With PBE, we obtain for MgInAlO4 (R3m) a lowest ω_opt(Γ) (< 0 if imaginary) of 117.7 cm-1, a mean electronic dielectric constant ε∞ of 3.640, a long-wavelength refractive index n∞ averaged over polarisation directions of 1.908 and a refractive index difference ne − no of -0.092.

Calculations on LiAg2Al (P4/mmm) (under biaxial strain of +1.5% in the (001) plane, other dimensions fixed) with BLYP yield a lowest ω_opt(Γ) (< 0 if imaginary) of 59.15 cm-1.

Calculations on Sc2InN3 (P-3m1) with PBE yield a lowest ω_opt(Γ) (< 0 if imaginary) of 112.2 cm-1, a mean electronic dielectric constant ε∞ of 9.538, a long-wavelength refractive index n∞ averaged over polarisation directions of 3.088 and a refractive index difference ne − no of -0.049.

Calculations on antifluorite Mg2Sn (Fm-3m) with PBE+rVV10L yield a lowest ω_opt(Γ) (< 0 if imaginary) of 187.0 cm-1.

Calculations on ZrTe2O8 (P-3m1) with PBE+D3(BJ) yield a lowest ω_opt(Γ) (< 0 if imaginary) of -45.57 cm-1.

Calculations on rutile germania (P42/mnm) (+2.25% (110) biaxial strain) with rigid-ion Morse (force field) yield a lowest ω_opt(Γ) (< 0 if imaginary) of 193.6 cm-1.

With MACE-MPA-0 (machine-learned potential), we obtain for Hf2SnGeO8 (Immm) a lowest ω_opt(Γ) (< 0 if imaginary) of 66.31 cm-1.

Calculations on InB3O6 (C2) (at the lattice parameters of BiB3O6) with MACE-MPA-0 (machine-learned potential) yield a lowest ω_opt(Γ) (< 0 if imaginary) of 132.3 cm-1.

Calculations on 1T-platinum disulfide (P-3m1) (under biaxial strain of -3.6% in the (0001) plane, other dimensions fixed) with rev-vdW-DF2 yield a lowest ω_opt(Γ) (< 0 if imaginary) of 302.4 cm-1.

With r2SCAN, we obtain for beta-tin (I41/amd) a lowest ω_opt(Γ) (< 0 if imaginary) of 48.44 cm-1.

Calculations on trigonal Te (P3121) with PBE+D3 yield a lowest ω_opt(Γ) (< 0 if imaginary) of 78.63 cm-1.

Calculations on BaCaTi2O6 (R3m) with SevenNet-l3i5+D3(BJ) (machine-learned potential) yield a lowest ω_opt(Γ) (< 0 if imaginary) of -121.4 cm-1.